r²SCAN on r²SCAN+rVV10 geometries predicts that a surface Ir atom (bonded to 9 Ir, and to C of the adsorbate; 1.2 Å below the adsorbate-free surface's top heavy atom) beside the adsorbed product of the step Pt(MeCp)Me3 → C9H15Pt* + H* (Pt(MeCp)Me3 dissociates at a C-H bond of the ring's methyl) on Ir(111) with a quarter monolayer of O adsorbed at fcc hollows in a (2×2) pattern (adsorbed at an areal density of 0.98/nm²) (remark: the product may have lower forms) has a Bader charge on Ir in the ground state of 0.04 e and a Bader charge of Ir with the core hole (hole charge included) of -0.13 e.